an unsupported (001) nanosheet comprising 6 cationic layers of t-HfO2 (P42/nmc) (clean (1×2) slab, indexed to a 3.6 Å × 3.6 Å × 5.2 Å cell) was studied in r2SCAN on r2SCAN+rVV10 geometries (remark: not checked against measurements), where its parent-crystal ΔE vs. bulk monoclinic (P21/c) equals 147.5 meV per cation. Within LDA on r2SCAN+rVV10 geometries, an unsupported (001) nanosheet comprising 6 cationic layers of t-Hf0.5Zr0.5O2 (P42/nmc) (indexing cell: 3.6 × 3.6 × 5.2 Å, cation order: alternating Hf/Zr planes, surface cell: 1×2, adsorbates: none) (remark: not checked against measurements) is found to have a parent-crystal ΔE vs. bulk monoclinic (P21/c) of 84.5 meV per cation. Within HSE06 on r2SCAN+rVV10 geometries, a substrate-free ZrO2 film with a thickness of 6 cation layers, cut parallel to the (001) plane of the polar Pca21 crystal (polar axis [001], 1 HCl added to each side of the 27 Å² surface cell, positive and negative refer to the as-cut polarization) (remark: not checked against measurements) is found to have a parent-crystal ΔE vs. bulk monoclinic (P21/c) of 62.7 meV per cation.